Compound & Case & Theory & Quadrupole coupling eQVzz/h of ¹¹B [MHz] & Net spin on the atom (in its Voronoi cell) [electrons] \\
\hline
c-BN & $\mathrm{N_{B}}$ defect, charge -1, spin 1/2, about Cs symmetry, nucleus: B with 4 N at 1.54 to 1.56 Å, 4.23 Å from the atom with the most spin, mean of 2 alike & r2SCAN on HSE06 geometries & 0.17 & 0.004 \\